Calculated properties

At the r²SCAN+rVV10 level, triclinic C₉H₁₁CuNO₃ (P1̄) shows a mean atoms-in-molecules (AIM) basin volume for N of 13.0 Å^3, a mean atoms-in-molecules (AIM) basin volume for H of 6.2 Å^3, a mean atoms-in-molecules (AIM) basin volume for Cu of 11.5 Å^3, a mean atoms-in-molecules (AIM) basin volume for C of 9.3 Å^3 and a mean atoms-in-molecules (AIM) basin volume for O of 15.1 Å^3.

According to r²SCAN+U, triclinic BaCaCo₂F₈ (P1̄) has a mean atoms-in-molecules (AIM) basin volume for Ba of 24.4 Å^3, a mean atoms-in-molecules (AIM) basin volume for Ca of 11.5 Å^3, a mean atoms-in-molecules (AIM) basin volume for Co of 10.7 Å^3 and a mean atoms-in-molecules (AIM) basin volume for F of 14.7 Å^3.

At the r2SCAN level, orthorhombic La₃Y₂In₃ (Immm) shows a mean atoms-in-molecules (AIM) basin volume for La of 27.6 Å^3, a mean atoms-in-molecules (AIM) basin volume for Y of 26.8 Å^3 and a mean atoms-in-molecules (AIM) basin volume for In of 38.2 Å^3.

According to r2SCAN, GdPd3As2 (C2/m) has a mean atoms-in-molecules (AIM) basin volume for Gd of 17.6 Å^3, a mean atoms-in-molecules (AIM) basin volume for Pd of 17.6 Å^3 and a mean atoms-in-molecules (AIM) basin volume for As of 18.4 Å^3.